We ran LDA on V_Ge[0] (site 7 of 7) in Sn5Ge7 (P3m1, no. 156) (36-atom cell, Sn-rich) (remark: doubtful: it includes the strain energy of another functional's geometry) and found that its energy of formation is 1.73 eV. We ran r²SCAN on Te_S[0] (site 3 of 6) in MgZn3S3Te (P3m1, no. 156) (48-atom cell, from the pure elements) and found that its energy of formation is 0.87 eV. When Ga_In[0] in InGa2AlP4 (I-4, no. 82) (40-atom cell, from the pure elements) is calculated with PBEsol, the energy of formation is -0.38 eV. We ran optB88-vdW on a neutral Ga vacancy (site 3 of 3) in Sr2PtZn3Ga4 (P-4m2) (30-atom cell, from the pure elements) (remark: doubtful: it includes the strain energy of another functional's geometry) and found that its energy of formation is 0.99 eV. We ran PBEsol on V_Te[0] (site 2 of 3) in Mg2Zn3S2Te3 (Cm, no. 8) (30-atom cell, from the pure elements) and found that its energy of formation is 2.23 eV. When V_Ba[0] (8-fold site) in Ba4Mg5La (P4/mmm, no. 123) (40-atom cell, from the pure elements) is calculated with r²SCAN, the energy of formation is 1.29 eV. When Fe_Ni[0] in MoFeRhNi (I-4m2, no. 119) (36-atom cell, from the pure elements) is calculated with PBEsol, the energy of formation is 0.29 eV. We ran rVV10 on Te_S[0] (site 1 of 3) in Ga4TeS3 (P3m1, no. 156) (32-atom cell, from the pure elements) and found that its energy of formation is 0.93 eV. When In_Fe[0] in TaFe4In (F-43m, no. 216) (24-atom cell, from the pure elements) is calculated with r²SCAN, the energy of formation is 1.63 eV. When Pt_i[0] in Y3Pt12Ga (P4/mmm, no. 123) (32-atom cell, from the pure elements) is calculated with PBEsol, the energy of formation is 3.99 eV. We ran PET-OMAD-S (machine-learned potential) on V_Mo[0] in Ti6Mo2SiC3 (C2, no. 5) (24-atom cell, from the pure elements) and found that its energy of formation is 0.10 eV. When Ar_i[0] in MgNi2IrO6 (R3, no. 146) (40-atom cell, from the pure elements) is calculated with BEEF-vdW (remark: doubtful: it includes the strain energy of another functional's geometry), the energy of formation is 7.75 eV.